Computed values

When a (110) slab of chalcopyrite In0.5Ga0.5As (6.2 Å slab) is calculated with HSE06, the ionization energy is 5.38 eV.